First-principles data

a single P adatom on the Rh(100) surface was studied in r²SCAN+rVV10 (remark: the program warned about an electronic state), where its closest Rh separation at the energetically most favourable adsorption site equals 2.28 Å, its adsorption height at the most stable site, measured from the clean surface's topmost atom equals 1.26 Å, its Bader charge at the most stable site equals 0.05 e and its absolute Hirshfeld spin moment of the adatom at its most stable site equals 0.00 μB.